## second reaction intermediate of aqueous-phase cleavage of Ti(OH)F2-OTi(OH)3, a TiO2 cluster model, at the Ti-O bond by the F⁻ anion, 3 further explicit waters, etchant at 1 mol/L, a path on which the metal first binds the new group; at this point: with the bond whole and a new group other than water on the metal
B3LYP-D4/C-PCM results
Ti(central)–O(leaving) bond length: 2.042 Å

## Ti(OH)3-OTi(OH)3 cluster model of TiO2 at the second transition state of Ti–O cleavage by F⁻(aq), 1 further explicit water, etchant at 1 mol/L, a path on which the metal first binds the new group; at this point: Ti-O breaks
B3LYP-D4/C-PCM results
Ti(central)–O(leaving) bond length: 2.845 Å
imaginary-mode frequency νi (magnitude): 109 1/cm